Within vdW-DF2, NiNbTa in Fmmm, no. 69 is found to have a density of states within about 0.4 eV of the Fermi level of 1.027 states/eV per atom.
The neutral point defect V_Mg in Cu6MgSi2 in P4/mmm, no. 123 (36-atom cell) was studied in rev-vdW-DF2, where its density of states within about 0.4 eV of the Fermi level equals 0.304 states/eV per atom.
The neutral point defect Xe_i in Pt7Rh2La3 in C2/m, no. 12 (36-atom cell) was studied in HSE06, where its density of states within about 0.4 eV of the Fermi level equals 0.493 states/eV per atom.
Within LDA, the neutral point defect N_i in NpSbSe in P4/nmm, no. 129 (24-atom cell) is found to have a density of states within about 0.4 eV of the Fermi level of 2.062 states/eV per atom, a spin polarisation near the Fermi level of 88.79 %, a net spin moment of the cell of 28.87 μB and a largest spin moment on one atom of 3.710 μB.
Within mBEEF, a neutral C interstitial in Ti8C4O3 in C2/m (30-atom cell) is found to have a density of states within about 0.4 eV of the Fermi level of 0.358 states/eV per atom.
A neutral Li interstitial in SnGe11 in Pmm2 (24-atom cell) was studied in optB88-vdW, where its density of states within about 0.4 eV of the Fermi level equals 0.201 states/eV per atom.
Within r2SCAN+D3(BJ)+SOC, the point defect Y_La (site 1 of 2) in Sn4La3Ca3 in Amm2, no. 38 (1 in 9) is found to have a density of states within about 0.4 eV of the Fermi level of 0.552 states/eV per atom.
Within BEEF-vdW, Ru7Nb2Ta2Ti3 in Pm, no. 6 is found to have a density of states within about 0.4 eV of the Fermi level of 0.614 states/eV per atom.
The point defect Ga_In in In in I4/mmm, no. 139 (1 in 32) was studied in PBEsol, where its density of states within about 0.4 eV of the Fermi level equals 0.414 states/eV per atom.
Within PBEsol, LaMgSi2 in I4_1/amd, no. 141 is found to have a density of states within about 0.4 eV of the Fermi level of 0.282 states/eV per atom.
ordered SrMg0.25Zn0.75 in I4/mmm, no. 139 was studied in WC, where its density of states within about 0.4 eV of the Fermi level equals 0.710 states/eV per atom.
Within PBEsol, a neutral In vacancy (site 1 of 3) in In4HgSe3 in Pmn21 (32-atom cell) is found to have a density of states within about 0.4 eV of the Fermi level of 0.254 states/eV per atom.